{"formula": "Hf₆Al₂N", "sg": "Fm-3m, cubic", "xc": "r2SCAN", "wavelength (dip in reflectance) [nm]": 500, "reflectance (dip in reflectance) [%]": 44}
{"formula": "Ba₂HfS₄", "sg": "Pnma, orthorhombic", "xc": "HSE06", "theoretical band gap [eV]": 3.35}
{"formula": "Mg2Ag3Al", "sg": "Cmcm", "xc": "r2SCAN", "nearest neighbours (Ag–Al) [Å]": 2.81, "nearest neighbours (Mg–Ag) [Å]": 2.84}
{"formula": "Na2TiO2F", "sg": "C2/m", "xc": "r²SCAN+U", "volume [Å³/atom]": 11.3}
{"formula": "CsCoF6", "sg": "C2/m", "xc": "HSE06", "theoretical band gap [eV]": 3.07}
{"formula": "Ti6CuZn", "sg": "P4/mmm", "xc": "r2SCAN", "resistivity times mean free path along worst axis [×10⁻¹⁶ Ω m²]": 20.0}
{"formula": "DyFe4Si2", "sg": "Pnnm", "xc": "r2SCAN", "formation energy [eV/atom]": -0.40}
{"formula": "C₁₀H₈FNO₄", "sg": "P-1, triclinic", "xc": "HSE06", "theoretical least direct gap [eV]": 2.48, "theoretical band gap with spin-orbit coupling [eV]": 2.40}
{"formula": "Y₂TiRuSi₂", "sg": "P-4m2, tetragonal", "xc": "r2SCAN", "remark": "metallic, and in good metals electrons carry most of the heat", "bulk over shear modulus": 2.03, "longitudinal sound speed [km/s]": 5.63, "transverse sound speed [km/s]": 3.07, "mean sound speed [km/s]": 3.43, "Debye temperature [K]": 380, "minimum lattice thermal conductivity [W/(m K)]": 0.91}
{"formula": "sodium metaniobate", "sg": "R3c, rhombohedral", "xc": "r2SCAN", "elastic constant (C11) [GPa]": 219, "elastic constant (C12) [GPa]": 78.7, "elastic constant (C13) [GPa]": 68.8, "elastic constant (C33) [GPa]": 199, "elastic constant (C44) [GPa]": 41.0, "elastic constant (C14) [GPa]": 21.7}
{"formula": "K₂Cu₂PdBr₆", "sg": "C2/m, monoclinic", "xc": "r²SCAN+rVV10", "formation energy [eV/atom]": -0.94}
{"formula": "Ba₂ThHfO₆", "sg": "I4/m, tetragonal", "xc": "r2SCAN", "nearest neighbours (Hf–O) [Å]": 2.10, "nearest neighbours (Th–O) [Å]": 2.30, "nearest neighbours (Ba–O) [Å]": 2.80}
{"formula": "Y3Te2Se2", "sg": "C2/m", "xc": "r²SCAN+rVV10", "states at the Fermi level per eV per atom of its element (Y 4d)": 0.54, "states at the Fermi level per eV per atom of its element (Te 5s)": 0.001, "states at the Fermi level per eV per atom of its element (Te 5p)": 0.061, "states at the Fermi level per eV per atom of its element (Se 4p)": 0.045}
{"formula": "TiV5Pt2", "sg": "P-4m2", "xc": "r2SCAN", "density [g/cm³]": 10.2}
{"formula": "NbCu₂Zn", "sg": "P4/mmm, tetragonal", "xc": "r2SCAN", "volume [Å³/atom]": 13.6}
{"formula": "C₈H₂N₁₀O₉", "sg": "Fdd2, orthorhombic", "xc": "r²SCAN+rVV10", "hole mass (along a) [m_e]": 4.1, "hole mass (along c) [m_e]": 36}